Computed values

Within r²SCAN, paired Sr-on-Ti and Ti-on-Sr antisites in Ruddlesden–Popper Ti2Sr3O7 (I4/mmm) (charge: 0) (remark: ends as another defect, in which an exchanged atom lies far from the site that it was given) is found to have a formation energy of a pair of neighbouring anti-site defects of 5.56 eV.

A Li monovacancy in NbLi7O6 (R3) (on the 9b lattice site at 0.02, 0.73, 0.56) was studied in r2SCAN with HSE06 band edges (remark: further charges may be stable; The perfect crystal gains by a distortion that a defect or a carrier set off in another calculation, so it is probably unstable at 0 K, and these numbers are for the undistorted form), where its unpaired-electron count n_unp at a net charge of 0 equals 1 and its unpaired-electron count n_unp at a net charge of -1 equals 0.00.

Dilute O substituting for N in V2La3N6 (I4/mmm) was studied in r²SCAN, where its enthalpy of solution at saturation equals 0.33 eV and its solute relaxation volume equals -0.1 Å³ per solute atom.

Within r2SCAN with HSE06 band edges, interstitial O in Bi3ScO6 (R-3) (in the growth that favours it most) (remark: further charges may be stable) is found to have a formation energy E_f of the defect with charge 0 for a Fermi level at the top of the valence band of 1.78 eV and a formation energy E_f of the defect with charge -2 for a Fermi level at the top of the valence band of 3.95 eV.

Mo3Sc2Si4 (100) (Pnma) (outermost layer half a plane of Sc, subsurface Si, Mo3Si2, Si, Si, Mo3Si2, Si, 4 Sc and Si) was studied in r²SCAN, where its E_vac − E_F equals 3.6 eV.

Within r2SCAN with HSE06 band edges, O substituting for P in CdGeAsP (Cc) (at the chemical potential limit most favorable to the defect) is found to have a formation energy E_f of the defect with charge +1 for a Fermi level at the top of the valence band of 1.60 eV, a formation energy E_f of the defect with charge 0 for a Fermi level at the top of the valence band of 2.12 eV and a formation energy E_f of the defect with charge -1 for a Fermi level at the top of the valence band of 2.67 eV.

C substituting for P in CdP2 (I4122) (at the chemical potential limit most favorable to the defect) was studied in r2SCAN with HSE06 band edges (remark: further charges may be stable), where its formation energy ΔE_f with the Fermi level at the center of the bandgap equals 2.63 eV.

Within r2SCAN with HSE06 band edges, S substituting for As in B6As (R-3m) (at the chemical potential limit most favorable to the defect) is found to have a formation energy E_f of the defect with charge +1 for a Fermi level at the top of the valence band of -0.49 eV, a formation energy E_f of the defect with charge 0 for a Fermi level at the top of the valence band of 1.47 eV and a formation energy E_f of the defect with charge -1 for a Fermi level at the top of the valence band of 4.51 eV.

Al substituting for B in PdB2O4 (I-42d) (position 8d, fractional coordinates 1.0, 0.25, 0.12, growth limit with the lowest E_form for this defect) was studied in r2SCAN with HSE06 band edges, where its formation energy ΔE_f with the Fermi level at the center of the bandgap equals 1.35 eV.

rocksalt SnTe (100) (Fm-3m) (outermost layer SnTe, subsurface SnTe) was studied in r2SCAN+rVV10, where its surface energy γ equals 0.3 J m⁻².

The (0001) surface of La2MgVO6 (R-3) (ending in Mg over LaO3, from the bulk band edges) was studied in HSE06, where its EA equals 0.3 eV.

AgBaSb (10-12) (P63/mmc) (outermost layer AgSb, subsurface 2 Ba) was studied in r2SCAN+rVV10, where its surface energy γ equals 0.8 J m⁻².

PbLa2At2 (P-3m1) was studied in r2SCAN+rVV10, where its ionization potential (IP) of the isolated layer equals 4.44 eV, its monolayer electron affinity equals 3.94 eV, its overall nucleus-to-nucleus thickness of the 2D sheet equals 7.78 angstrom, its layer strain upon isolation from the bulk equals 0.0 %, its layer-to-layer distance in the crystal equals 11.17 angstrom and its closest atomic contact between neighboring layers equals 4.34 angstrom.

Ga2Co2Ge (0001) (P-3m1) (outermost layer Ga, subsurface Co) was studied in r²SCAN, where its E_vac − E_F equals 4.7 eV.

Within r2SCAN+rVV10, Sr(OH)Cl·4H2O (P-1) is found to have a computed E_g (monolayer) of 5.52 eV and a computed minimum direct band gap of the monolayer of 5.56 eV.

Within r²SCAN, an electron trapped by its own lattice distortion in Nd4Na5Si4O16F (I-4) (remark: no self-trapped carrier was found) is found to have a polaron stabilization energy of 0.00 eV.

RuSbAs (011) (Pmn21) (outermost layer half a plane of Sb, subsurface As, from the bulk band edges) was studied in HSE06, where its valence band maximum below the vacuum level equals 5.4 eV.

Sb substituting for Sn in SnS2 (R-3m) (site 3a: 0 0 0) was studied in r2SCAN+rVV10 with HSE06 band edges, where its emission bandwidth at 300 K for hole capture by a center of charge 0 equals 0.34 eV.

Ag vacancy in Ag2InGaTe4 (I-4) (site 2a at 0 0 0) was studied in DD-RSH-CAM, where its acceptor ionization energy (−/0) equals 0.04 eV and its E_CBM - E(−/0) equals 1.37 eV.

Al substituting for Zr in ZrInCuSe3 (Cmcm) (at the chemical potential limit most favorable to the defect) was studied in r2SCAN with HSE06 band edges, where its formation energy E_f of the defect with charge 0 for a Fermi level at the top of the valence band equals 1.26 eV and its formation energy E_f of the defect with charge -1 for a Fermi level at the top of the valence band equals 1.26 eV.

Within r2SCAN+rVV10 with HSE06 band edges, interstitial H in CdZnTe2 (P-4m2) (in the growth that favours it most) is found to have a formation energy E_f of the defect with charge +1 for a Fermi level at the top of the valence band of 1.19 eV and a formation energy E_f of the defect with charge -1 for a Fermi level at the top of the valence band of 3.11 eV.

The complex formed by Al substituting for Si and Y substituting for Hf in HfSiO4 (I41/amd) was studied in PBE0 (remark: the host may rearrange around Al_Si–Y_Hf(+1)), where its E_b (> 0 is attractive) for Al(Si)^{+} + Y(Hf)^{0} -> (Al(Si)–Y(Hf))^{+} equals 0.57 eV.

Within r²SCAN, Al3Co5 (110) (Cmmm) (outermost layer CoAl, subsurface CoAl and 2 Co and, on the other side, outermost layer CoAl, subsurface 2 Co) is found to have a surface energy γ̄ (mean of top and bottom surfaces) of 2.52 J m⁻² and an isotropic part of the mean tensile surface stress of 1.7 N/m.

Within r²SCAN, the complex formed by C substituting for Si and Zr substituting for Si in quartz (SiO2) (P3221) (remark: C_Si–Zr_Si(-2) has rearranged away from the named sites; the host may rearrange around C_Si–Zr_Si(-2); some electrons of C_Si(-2) may be the host's own; the host may rearrange around C_Si(-2)) is found to have an E_b (> 0 is attractive) for C(Si)^{2-} + Zr(Si)^{0} -> (C(Si)–Zr(Si))^{2-} of 2.79 eV.